## intermediate of the Al(OH)F(H<sub>2</sub>O)-NHAl(OH)<sub>2</sub>(H<sub>2</sub>O) + HCl reaction (AlN cluster model, Al–N cleavage, in water), 3 further explicit waters, etchant at 1 mol/L, its parts already together, a path on which the metal first binds the new group; at this point: with the bond whole and a new group other than water on the metal
ωB97M-V/SMD//B3LYP-D4 results
WBI of the Al–N bond to the leaving group: 0.40
central Al atomic charge (IAO): 1.36 e
q<sub>IAO</sub>(leaving N): -1.05 e
Al–Cl Wiberg index for the newly created bond: 0.60

## polar orthorhombic Hf<sub>0.5</sub>Zr<sub>0.5</sub>O<sub>2</sub> whose cation sites are 3.12% Al and 3.12% Sc, with 1.56% of the O sites vacant to compensate, zero stress, single Hf<sub>15</sub>Zr<sub>15</sub>AlScO<sub>63</sub> SQS cell, homogeneous polarization switching with polar and spacer layers interchanged
r²SCAN+rVV10 results
remark: this method missed its lab check; another path to the same state is lower; real films switch at far lower fields
E<sub>c</sub> (intrinsic, max. path slope, forward): 15.8 MV/cm
intrinsic coercive field from max. dE/dP along the path, backward switching: 11.8 MV/cm

## interstitial H in amorphous In-Sn oxide (In:Sn = 5:1)
DD-PBE0 results
remark: a learned potential made the glass; not checked against measurements; some of its traps are shallow in r2SCAN, and may ionise in a larger cell
standard deviation among sites of the thermodynamic charge transition level (+1/-1): 0.29 eV
standard deviation of the (+1/-1) charge transition level over sites, after any downhill hop in each charge state: 0.29 eV

## bare Ta(110), surface Ta atom (bonded to 10 Ta, and to 2 O of the adsorbate; 0.1 Å above the adsorbate-free surface's top heavy atom) beside reacted H2O2 (split into 2 × OH (on Ta)), coverage 0.81 per nm²
PBEsol ΔSCF on r²SCAN+rVV10 geometries results
remark: other products may be lower
Ta 4f7/2 binding energy (referenced to the Fermi level, calibrated to one measured line): 22.33 eV
Ta 4f7/2 relative binding energy (substrate line set to zero): 0.76 eV

## N(CH<sub>3</sub>)<sub>2</sub> loss from AlH<sub>2</sub>(N(CH<sub>3</sub>)<sub>2</sub>)* to give AlH<sub>2</sub>* + N(CH<sub>3</sub>)<sub>2</sub>* on Ni<sub>2</sub>Al<sub>3</sub>(10-11) (Al-terminated)
harmonic transition-state theory on r²SCAN+rVV10//rev-vdW-DF2 results
remark: the same calculation in rev-vdW-DF2 missed its lab check on barriers; only an estimate, as no saddle converged
log10(k<sub>f</sub>/s⁻¹) at 200 °C: 6.2
log10(k<sub>f</sub>/s⁻¹) at 300 °C: 7.4
log10(k<sub>f</sub>/s⁻¹) at 400 °C: 8.2
log10 of the reverse reaction rate per site in s⁻¹ at unit coverages and 300 °C: 7.7
log10 of the fraction of gas-phase collisions with the surface that lead to reaction at 300 °C: 0.0

## (101) face of alpha-cristobalite SiO<sub>2</sub> carrying 4.9 hydroxyls per square nanometre as single silanols, N atom (in C12H30HfN3; bonded to 2 C and Hf; one of 3 alike) of the adsorbed product of the step O-H* + Hf(NEt2)4 → O-Hf(NEt2)3* + HNEt2, coverage = 0.61/nm2
HSE06 ΔSCF on r²SCAN+rVV10 geometries results
remark: not checked against measurements; the product may have lower forms
N 1s binding-energy shift relative to gas-phase Hf(NEt2)4 (N bonded to 2 C and Hf): 0.19 eV

## zircon-type ZrSiO<sub>4</sub>, substitutional niobium impurity at the zirconium site
r²SCAN with HSE06 band edges results
remark: less sure for a partly filled d or f shell; the host's gap may be too narrow; this method missed its lab check
donor level (+/0) above E<sub>v</sub>: 3.98 eV
donor level (+/0) below E<sub>c</sub>: 2.47 eV

## rutile SnO2 in P42/mnm, C on O's site, net spin 1 μB at charge +5 and 0 μB at charge +4, in a metastable form at charge +4
r²SCAN results
remark: it has rearranged away from the named sites; one charge is never the lowest (negative U); the same atoms are lower as another defect; an unsure charge correction; such barriers missed their lab check, and real ones can be far lower
classical barrier for hole capture at charge state +4 (configuration-coordinate diagram): 0.06 eV

## Hf(HF)(NH)F* dissociation into Hf(NH)F* and HF* on the Hf/N-terminated HfN(100) surface
harmonic transition-state theory on optB88-vdW//rev-vdW-DF2 results
remark: the same calculation in rev-vdW-DF2 missed its lab check on barriers; freeing the products takes more than this barrier; a reactant or product has no intact minimum
log10(k<sub>f</sub>/s⁻¹) at 200 °C: 9.7
log10(k<sub>f</sub>/s⁻¹) at 300 °C: 10.3
log10(k<sub>f</sub>/s⁻¹) at 400 °C: 10.7

## amorphous indium gallium zinc oxide with an atomic ratio of In:Ga:Zn = 5:1:3, Ga atom (bonded to 4 O at 1.80 to 1.90 Å), quenched sample no. 6, free of defects
HSE06 on r²SCAN geometries results
remark: such values missed their lab check; a learned potential made the glass
C_Q (e²qQ/h) of ⁷¹Ga: -21.2 MHz

## Si<sub>2</sub>H<sub>6</sub> adsorbate on the silicon-terminated (110) face of Mo<sub>3</sub>Si already covered by 8.9 additional silicon atoms per square nanometer, 1.35 nm² of surface per periodic cell
RPBE//rev-vdW-DF2 results
remark: the same calculation in rev-vdW-DF2 missed its lab check on clean surfaces; an adsorbate has partly split; it binds differently on the clean surface
ΔE<sub>ads</sub> relative to the clean surface (positive = weaker adsorption): 1.04 eV

## molybdenum in Im-3m, No. 229, ordered alloy with S substituting for 1 of 16 Mo atoms, Mo<sub>15</sub>S (P4mm), uncharged cell, stretched in the [100] direction with all other strains free to relax
r²SCAN results
remark: the cell distorts with no load, and only one orientation of that was followed
Cauchy stress at 15% tensile strain: 21.1 GPa
Cauchy stress at 17.5% tensile strain: 21.0 GPa
Cauchy stress at 20% tensile strain: 20.4 GPa

## the gas-phase protolysis AlF3 + CH3C(O)OH → Al(CH3C(O)O)F2 + HF
transition-state theory with Eckart tunneling on PW6B95-D3(BJ)//ωB97X-D3(BJ) results
remark: the same calculation in ωB97M-V missed its lab check on rates; in ωB97M-V at 300 °C it's limited by collisions, so only an upper bound; overstated, as the saddle lies below the reactants; the pair may be trapped as a complex
log₁₀ of the second-order rate constant (cm³ molecule⁻¹ s⁻¹) in the infinite-pressure limit at 100 °C: -9.4
log₁₀ of the second-order rate constant (cm³ molecule⁻¹ s⁻¹) in the infinite-pressure limit at 200 °C: -9.4
log₁₀ of the second-order rate constant (cm³ molecule⁻¹ s⁻¹) in the infinite-pressure limit at 300 °C: -9.6
log₁₀ of the second-order rate constant (cm³ molecule⁻¹ s⁻¹) in the infinite-pressure limit at 400 °C: -10.1

## amorphous HfO<sub>2</sub>/amorphous In<sub>3</sub>GaZn<sub>2</sub>O<sub>8</sub> heterostructure, Zn atom (bonded to 3 O at 1.81 to 1.94 Å; 2.4 Å from the defect's centre; 1.7 Å into the amorphous In3GaZn2O8 from the interface) at an O vacancy (charge +2; 0.1 Å into the amorphous HfO2 from the interface) in a stack
HSE06 results
remark: one small model of the interface; includes a wider rearrangement of the stack; atoms move off their sites
q<sub>IAO</sub>(Zn) in the ground state: 1.51 e

## monoclinic gallium oxide, substitutional nitrogen impurity at the oxygen site neighboring a substitutional calcium impurity at the gallium site, charge +3, spin 1/2, on the O site with 3 Ga at a mean 1.91 Å and the Ga site with 6 O at a mean 2.00 Å, about C1 symmetry, nucleus: Ga with 4 O at 1.78 to 2.02 Å, 2.76 Å from the atom with the most spin
HSE06 results
remark: the isotropic part lacks core polarization
⁶⁹Ga isotropic hyperfine coupling: 52.3 MHz
anisotropic part (A∥ − a<sub>iso</sub>)/2 of the ⁶⁹Ga hyperfine interaction: 5.88 MHz

## gaseous RhCp(CO)(CNMe), name: carbonyl(cyclopentadienyl)(methyl isocyanide)rhodium
binary-encounter-Bethe (BEB) theory on G0W0 levels//ωB97X-D3(BJ) results
remark: not checked against measurements
electron-impact ionization rate constant (Maxwellian EEDF, T<sub>e</sub> = 2 eV): 2e-15 m³/s
electron-impact ionization rate constant (Maxwellian EEDF, T<sub>e</sub> = 3 eV): 1.1e-14 m³/s
electron-impact ionization rate constant (Maxwellian EEDF, T<sub>e</sub> = 5 eV): 5.2e-14 m³/s
electron-impact ionization rate constant (Maxwellian EEDF, T<sub>e</sub> = 10 eV): 2.3e-13 m³/s